Within r2SCAN+rVV10, m-HfO2 (space group P21/c) with substitutional Al at 3.12% of cation sites and F at 1.56% of anion sites (zero external stress, random alloy modelled by one Hf31AlO63F SQS) is found to have a Q_Bader(Al), mean of 2.60 e, a Q_Bader(Hf), mean of 2.72 e, a Q_Bader(O), mean of -1.37 e and a Q_Bader(F), mean of -0.84 e.
a single gas-phase pair of neutral Li and Rh atoms (lowest-lying state found, measured from the free-atom dissociation limit) was studied in scalar-relativistic PBE0 (remark: not checked against measurements), where its interatomic potential at 1.4 Å equals 2.708 eV, its interatomic potential at 1.5 Å equals 1.459 eV, its interatomic potential at 1.6 Å equals 0.504 eV, its interatomic potential at 1.8 Å equals -0.641 eV and its interatomic potential at 2 Å equals -1.223 eV.
An O atom (neighbours In at 2.06 Å (which has 5 O), In at 2.08 Å (6 O), In at 2.12 Å (6 O); 2.97 Å from the defect) at an O vacancy holding one H (charge -1; as H on metal; the missing O was bonded to 3 In and 1 Zn; nearest metals Zn at 1.6 Å, In at 2.1 Å, In at 2.2 Å, In at 3.6 Å and In at 3.7 Å) in amorphous In-Ga-Zn-O (In:Ga:Zn = 4:1:1) was studied in r2SCAN ΔSCF (remark: not checked against measurements; a learned potential made the glass; it may ionize in a larger cell; metals trap two of the electrons, and in HSE06 such forms are almost never as stable as charge +1; includes a lasting rearrangement of the glass; without the cell's charged background, about 0.2 eV higher per unit of positive charge), where its XPS chemical shift ΔEb of the O 1s level relative to its mean in the defect-free film equals -0.50 eV.
The reaction Ru(tmm)(CO)3 → Ru(tmm)(CO)2* + CO (Ru(tmm)(CO)3 = tricarbonyl(trimethylenemethane)ruthenium) at a full inhibitor layer of butylphosphonic acid (bound by BuPO3H2 + OH* → PC4H10O3* + H2O; 1.4 per nm²), less one molecule per cell, on amorphous WO3 with 4.1 OH/nm² (model of the native oxide on W) (in-plane cell area 1.46 nm², pressure of the gas 10 Pa) was studied in transition-state theory on optB88-vdW//r2SCAN+rVV10 (remark: not checked against measurements; an unconfirmed saddle; one patch of a glass that a learned potential made; with estimated vibrations), where its log₁₀ of the net reaction rate per surface site (s⁻¹) at 150 °C, side reactions ignored equals -8.5, its log₁₀ of the net reaction rate per surface site (s⁻¹) at 250 °C, side reactions ignored equals -7.0 and its log₁₀ of the net reaction rate per surface site (s⁻¹) at 350 °C, side reactions ignored equals -6.0.
Within PBEsol on HSE06 geometries, In on Si's site next to a vacancy of Si in diamond cubic Si (space group Fd-3m) (charge -1, spin 1, about D3d symmetry, nucleus: Si with 4 Si at 2.35 to 2.36 Å, 3.91 Å from the atom with the most spin, mean of 12 alike) is found to have a net spin within the atom's Voronoi cell of 0.019 electrons.
The reaction SiH3* + H* → SiH2* + H2(g) (elimination from an adsorbed fragment; the group's H leaves with the other site's H, and its Si atom bonds to that site) at neighbouring atoms of two dimers in one row (Ge-SiH3 and Ge-H) on 2×1-reconstructed Si(001), otherwise H-terminated (2.36 nm² surface cell) was studied in r2SCAN+rVV10 (remark: not checked against measurements), where its overall reaction energy, products separated equals 1.06 eV, its pre-desorption reaction energy (to adsorbed products) equals 1.01 eV and its E_des (product) equals 0.04 eV.
Within HSE06 on r2SCAN+rVV10 geometries, germanium-alloyed rutile TiO2 containing 1 Ge in place of Ti per 8 formula units (coherent (110) epitaxy on RuO2, no misfit relaxation, film symmetry Cm) (remark: not checked against measurements; for one orientation of the dopants) is found to have a calculated bandgap energy of 3.53 eV.
Within transition-state theory on rev-vdW-DF2//r2SCAN+rVV10, the reaction Ru(EtCp)2 → C14H17Ru* + H* (by C-H scission; Ru(EtCp)2 = bis(ethylcyclopentadienyl)ruthenium) at a full inhibitor layer of benzaldehyde (bound by benzaldehyde → C7H5O* + ½ H2; 2.5 per nm²), less one molecule per cell, on clean (0001) facet of Ru (in-plane cell area 1.57 nm², pressure of the gas 10 Pa) (remark: not checked against measurements; assumes that the H is carried off; with estimated vibrations) is found to have a log₁₀ of the net reaction rate per surface site (s⁻¹) at 150 °C, side reactions ignored of 4.1, a log₁₀ of the net reaction rate per surface site (s⁻¹) at 250 °C, side reactions ignored of 3.5 and a log₁₀ of the net reaction rate per surface site (s⁻¹) at 350 °C, side reactions ignored of 2.8.